Calculated properties

Within r2SCAN, an Ir substitutional on Ga in gallium phosphide (defect charge of +2) is found to have a q_Bader(P) averaged over 4 atoms 2.3 Å from the defect center of -0.45 e and a q_Bader(Ga) averaged over 11 atoms 3.9 Å from the defect center of 0.78 e.

Within r2SCAN, P interstitial migration in niobium disilicide (P6₂22) (P kick-out mechanism on the Si sublattice, rate-limiting saddle for [001] diffusion, 4 Si and 5 Nb around P, host Si relaxed off-site) is found to have a Bader charge on P of -1.20 e and a V_Bader(P) of 16.3 Å3.